{"formula": "ordered AuGaS₀.₅Se₁.₅", "sg": "P3m1", "xc": "PBE+D3(BJ)", "mean density of states in a window of roughly ±0.2 eV centred on E_F [states/eV per atom]": 0.566}